Computed values

With DD-r2SCAN, we obtain for Hg substituting for Si in beta-silicon nitride (P6₃/m) (net spin moment: 2 μB for charge 0, 1 μB for charge -1) (remark: such values missed their lab check) a vertical emission energy if radiative (electron capture at charge 0) of 4.76 eV, a vertical photoionization energy (electron release from charge -1) of 6.16 eV, a vertical emission energy if radiative (hole capture at charge -1) of 0.79 eV and a vertical photoionization energy (hole release from charge 0) of 2.19 eV.